When the reaction O-H* + HfCp2Cl2 → O-Hf(C5H5)Cl2* + CpH (HfCp2Cl2 = dichlorobis(cyclopentadienyl)hafnium) on amorphous SiO2 surface with an OH density of 4.1 nm⁻² (1.45 nm² periodic slab model) is calculated with rev-vdW-DF2//r2SCAN+rVV10 (remark: r2SCAN+rVV10 missed its lab check on barriers; a higher saddle may lie on the way; one patch of a glass that a learned potential made; the slab has a lower form), the transition-state energy (relative to the separated reactants) is 0.21 eV.